Calculated properties

ZnAgAu2 (Pm) / LDA (remark: doubtful) / avg. Fermi velocity v_F: 9.813 10⁵ m/s
1T-SiTe2 (P-3m1), +2% uniaxial strain along [11-20], other dimensions held / HISS+SOC / avg. Fermi velocity v_F: 4.323 10⁵ m/s
indium bismuthide (InBi) (P4/nmm), +0.8% isotropic strain within the (001) plane / WC / avg. Fermi velocity v_F: 6.672 10⁵ m/s
LuCoC2 (Amm2), +2.25% shear strain between [001] and [010] / r2SCAN+SOC (remark: doubtful) / avg. Fermi velocity v_F: 2.525 10⁵ m/s
CdHf (P4/nmm) / optPBE-vdW (remark: doubtful) / avg. Fermi velocity v_F: 4.475 10⁵ m/s
AuSbAs (P3m1) / r2SCAN (remark: doubtful) / avg. Fermi velocity v_F: 10.21 10⁵ m/s
Ni2ZrMg (Amm2) / revTPSS (remark: doubtful) / avg. Fermi velocity v_F: 2.961 10⁵ m/s
AlSnInSc (Pmmm) / r2SCAN (remark: doubtful) / avg. Fermi velocity v_F: 6.326 10⁵ m/s
SnGa (C2/m) / WC (remark: doubtful) / avg. Fermi velocity v_F: 12.97 10⁵ m/s
CuPdBa2 (R3m) / TASK (remark: doubtful) / avg. Fermi velocity v_F: 4.260 10⁵ m/s
SnInPd2 (P4/mmm), constrained to the Pd2InAl lattice / PBEsol (remark: doubtful) / avg. Fermi velocity v_F: 8.021 10⁵ m/s / Drude plasma energy ħω_p along the c axis: 6.896 eV
AlGaBa2 (R3m) / r2SCAN-L (remark: doubtful) / avg. Fermi velocity v_F: 2.361 10⁵ m/s
RhMoTaTi (F-43m) / rSCAN / avg. Fermi velocity v_F: 3.921 10⁵ m/s
InNb3 (P4/mmm) / LDA (remark: doubtful) / avg. Fermi velocity v_F: 3.346 10⁵ m/s
PtSrBa (I4mm) / r2SCAN+rVV10 (remark: doubtful) / avg. Fermi velocity v_F: 3.038 10⁵ m/s
SnIn2Ag (P4mm) / WC (remark: doubtful) / avg. Fermi velocity v_F: 8.395 10⁵ m/s
Ba2AgCu (P4/mmm) / PBEsol (remark: doubtful) / avg. Fermi velocity v_F: 3.923 10⁵ m/s
RhMnHf2 (P4/mmm), [110] axis strained uniaxially by +1.6% / LDA (remark: doubtful) / avg. Fermi velocity v_F: 3.763 10⁵ m/s
Pt2NbCd (P4/mmm) / r2SCAN-L (remark: doubtful) / avg. Fermi velocity v_F: 6.005 10⁵ m/s
AlPd2Mg (Fm-3m) / PBEsol (remark: doubtful) / avg. Fermi velocity v_F: 9.078 10⁵ m/s
Ir2ZrCa (P4/mmm), -4.5% (001) biaxial strain, out-of-plane dimension fixed / PBEsol (remark: doubtful) / avg. Fermi velocity v_F: 7.199 10⁵ m/s
Ga2RhRu (Fm-3m) / LAK (remark: doubtful) / avg. Fermi velocity v_F: 8.660 10⁵ m/s
Zn2Ga (P-3m1) / rSCAN / avg. Fermi velocity v_F: 12.74 10⁵ m/s
InGa (Fd-3m) / TM (remark: doubtful) / avg. Fermi velocity v_F: 9.908 10⁵ m/s